According to hybrid DFT (HSE06), Hf2ZrCN2 (space group Immm) (remark: doubtful: it includes the strain energy of another functional's geometry) has an enthalpy of formation of -1.61 eV per atom.

According to BEEF-vdW, a P_S center in Y6ZnTe3S2 (space group #12) (1/6 substitution) (remark: doubtful: it includes the strain energy of another functional's geometry) has an energy of substitution of 0.58 eV.